Computed values

r²SCAN predicts that S substituting for C in 4H-SiC (polytype 4H, defect charge 0, C position with 4-fold Si coordination at 1.88-1.90 Å) (remark: such values missed their lab check) has an initial-state C 1s core-level binding-energy shift relative to the perfect crystal, averaged over 3 atoms 3.1 Å from the defect center (3rd highest value among 3 site types at that distance) of -0.10 eV, an initial-state C 1s core-level binding-energy shift relative to the perfect crystal, averaged over 4 atoms 3.1 Å from the defect center (2nd highest value among 3 site types at that distance) of 0.25 eV, an initial-state ΔE_B(C 1s), defective minus perfect crystal, for a single atom 3.1 Å from the defect centre (highest signed value of 3 site types there) of 0.29 eV and an initial-state E_B(defective) − E_B(pristine) for C 1s, averaged over 4 atoms 3.2 Å from the defect center of 0.32 eV.